hybrid DFT (HSE06) predicts that substitutional Cl on the O site (Cl_O) in m-zirconia (charge +2, spin 1/2, on the O site with 3 Zr at a mean 2.09 Å, about C1 symmetry, nucleus: Zr with 6 O at 2.02 to 2.33 Å and 1 Cl at 2.45 Å, 2.33 Å from the atom with the most spin) (remark: this charge is never the stable one; the isotropic part is numerically unsure by about 3 MHz; the isotropic part lacks core polarization) has a principal ⁹¹Zr hyperfine value (smallest in size) of 4.91 MHz, a principal ⁹¹Zr hyperfine value (middle in size) of 6.75 MHz and a principal ⁹¹Zr hyperfine value (largest in size) of 8.10 MHz.